{"formula": "WSb2O6", "sg": "P-1", "xc": "r²SCAN", "bulk modulus B0 [GPa]": 54}